DFT (LDA) run on wurtzite cadmium(II) selenide (No. 186), +3% uniaxial strain along [11-20], other dimensions held (remark: doubtful) finished: elastic strain energy = 5.370 meV atom⁻¹
DFT-PBE run on ScIn2GaO6 (R3), +3% biaxial strain in the (0001) plane, other dimensions held (remark: doubtful) finished: elastic strain energy = 25.82 meV atom⁻¹
PET-OMat-S (machine-learned potential) run on monoclinic HfMo2N3 (No. 12), -1.6% uniaxial strain along [010] finished: elastic strain energy = 3.012 meV atom⁻¹, uniaxial stress σ (positive in tension) = -5.583 GPa
PBE+D3 run on In8P7As (R3), -3.6% uniaxial strain along [0001] finished: elastic strain energy = 8.679 meV atom⁻¹, uniaxial stress σ (positive in tension) = -3.159 GPa